Calculated properties

According to HSE, AgAlHg₂S₄ (100) [I4̄2m, #121] (film 14.4 angstroms in thickness) has a calculated smallest direct gap of 2.110 eV. According to r²SCAN, the neutral point defect Fᵢ in Al₃GaIn₂Sb₆ [P4̄m2, #115] (supercell size: 24 atoms, reference: pure elements) has a defect formation energy of -2.88 eV. At the PET-MAD-S 1.6+D3(BJ) (machine-learned potential) level, Cd₃Hg₃Mg₂Se₂Te₆ [P1, #1] shows a transverse speed of sound in a polycrystal of 1.405 km/s and an elastic Debye temperature of 147.3 K. According to DFT-LDA, Cu3Au-type Cu₃Pt (111) (film 4.2 angstroms in thickness) has a work function of 5.42 eV. According to r2SCAN+SOC, Sb substituting for In in In2Si2O7 [C2/m] (1 in 10) has a calculated widest gap near the Fermi level of 2.470 eV and a calculated gap between filled and empty levels of 2.470 eV. At the r²SCAN level, the point defect Bi(Mn) in full-Heusler Co₂MnSn (1 out of 8) shows a density of states within about 0.4 eV of the Fermi level of 0.465 states/eV per atom, a spin polarisation near the Fermi level of 3.92 %, a net spin moment of the cell of 39.4 μB and a largest spin moment on one atom of 3.594 μB. According to GGA-PBEsol, Ba₄O₁₂Ru₂TaZr [R3̄m, #166] has an energy of formation of -2.55 eV/atom. At the BEEF-vdW level, the point defect Co(Ni) (site 1 of 5) in MnMoNi₁₄ [P4/mmm, #123] (1 out of 28) (remark: doubtful: it includes the strain energy of another functional's geometry) shows a substitution energy of 0.04 eV.